{"compound": "Ir_4 on one layer of hexagonal BN (h-BN)", "system": "lowest form found, unreacted with the surface", "method": "rev-vdW-DF2", "remark": "the same calculation in r2SCAN+rVV10 missed its lab check", "average adatom–adatom binding energy per atom of the cluster, isolated-adatom reference (positive = attractive) [eV]": 2.83}
{"compound": "Bi_2/4H-SiC(0001) with each topmost Si atom capped by one H", "system": "lowest form found, unreacted with the surface", "method": "r2SCAN+rVV10", "remark": "this method missed its lab check; rests on an intact structure that is metastable against reacting with the surface", "average adatom–adatom binding energy per atom of the cluster, isolated-adatom reference (positive = attractive) [eV]": 1.09, "adatom detachment energy (one atom, final state an isolated adatom) [eV]": 2.17}
{"compound": "Pd_2 on clean RuAl(110)", "system": "lowest form found, unreacted with the surface", "method": "PBEsol", "remark": "the same calculation in r2SCAN+rVV10 missed its lab check", "average adatom–adatom binding energy per atom of the cluster, isolated-adatom reference (positive = attractive) [eV]": 0.04, "adatom detachment energy (one atom, final state an isolated adatom) [eV]": 0.08, "excess energy per atom relative to the bulk metal [eV]": 0.11, "cluster binding energy per atom with respect to atoms in vacuum (> 0 if bound) [eV]": 4.34}
{"compound": "a 4-atom Mn cluster on bare NiAl(110)", "system": "lowest form found, unreacted with the surface", "method": "r2SCAN+rVV10", "remark": "this method missed its lab check", "average adatom–adatom binding energy per atom of the cluster, isolated-adatom reference (positive = attractive) [eV]": 0.08, "adatom detachment energy (one atom, final state an isolated adatom) [eV]": 0.14, "cluster binding energy per atom with respect to atoms in vacuum (> 0 if bound) [eV]": 2.99, "energy to split into supported clusters of 2 and 2 atoms [eV]": 0.24}
{"compound": "Zn_6 cluster adsorbed on Mo(110)", "system": "lowest form found, unreacted with the surface", "method": "RPBE", "remark": "the same calculation in r2SCAN+rVV10 missed its lab check", "average adatom–adatom binding energy per atom of the cluster, isolated-adatom reference (positive = attractive) [eV]": 0.14, "adatom detachment energy (one atom, final state an isolated adatom) [eV]": 0.21, "excess energy per atom relative to the bulk metal [eV]": -0.53, "cluster binding energy per atom with respect to atoms in vacuum (> 0 if bound) [eV]": 1.27, "energy to split into supported clusters of 4 and 2 atoms [eV]": 0.31, "energy to split into supported clusters of 3 and 3 atoms [eV]": 0.32}
{"compound": "cluster of 3 titanium atoms on a bare (10-10)-oriented wurtzite ZnO substrate", "system": "lowest form found, including any reaction with the surface", "method": "r2SCAN+rVV10", "remark": "this method missed its lab check; may include a change of the surface itself; an atom lies within the surface; it reacts with the surface, and a lower structure may well be missing", "average adatom–adatom binding energy per atom of the cluster, isolated-adatom reference (positive = attractive) [eV]": 0.05, "excess energy per atom relative to the bulk metal [eV]": -2.39}
{"compound": "Mg_6 on bare Ge(100)-p(2×2) featuring buckled surface dimers, no passivation", "system": "lowest form found, unreacted with the surface", "method": "PBEsol", "remark": "the same calculation in r2SCAN+rVV10 missed its lab check; an atom lies within the surface; a larger cell may hold a lower, longer shape; rests on an intact structure that is metastable against reacting with the surface; the flat form isn't level", "average adatom–adatom binding energy per atom of the cluster, isolated-adatom reference (positive = attractive) [eV]": 0.12, "excess energy per atom relative to the bulk metal [eV]": -0.19, "cluster binding energy per atom with respect to atoms in vacuum (> 0 if bound) [eV]": 1.91, "energy to split into supported clusters of 4 and 2 atoms [eV]": 0.29, "energy to split into supported clusters of 3 and 3 atoms [eV]": 0.34}
{"compound": "Co_3 on clean IrO2(110)", "system": "lowest form found, unreacted with the surface", "method": "r2SCAN+rVV10", "remark": "this method missed its lab check; may include a change of the surface itself; rests on an intact structure that is metastable against reacting with the surface; the thin slab distorts", "average adatom–adatom binding energy per atom of the cluster, isolated-adatom reference (positive = attractive) [eV]": 0.38, "adatom detachment energy (one atom, final state an isolated adatom) [eV]": 0.54, "cluster binding energy per atom with respect to atoms in vacuum (> 0 if bound) [eV]": 4.41}